* MgCdS2 in R-3m, -0.8% uniaxial strain along [11-20]: PBE lowest optical phonon at the zone centre (negative if imaginary) 106.7 cm⁻¹, mean electronic relative permittivity 6.881, long-wavelength refractive index (mean over directions) 2.623